Simulation summary

crystal	symmetry	method	average Sr Bader charge [e]	average Au Bader charge [e]	average Ge Bader charge [e]
Sr3Au2Ge4	C2/m, monoclinic	r²SCAN	1.44	-1.08	-0.54